Simulation summary

[r2SCAN, from the optical spectrum] Cu4SiS5 [I-4]: Drude plasma frequency = 2.65 eV
[r2SCAN, from the optical spectrum] TiRuIr₆ [Fm3̄m, No. 225]: Drude plasma frequency = 7.47 eV
[r2SCAN, from the optical spectrum] BaLaO₂ [I4₁/amd, No. 141]: Drude plasma frequency = 4.70 eV
[r2SCAN, from the optical spectrum] KLi₂Ba₃Cu₂Po₂Te₆ [Cmm2, No. 35], wavelength: 633, thickness: 10: Drude plasma frequency = 4.58 eV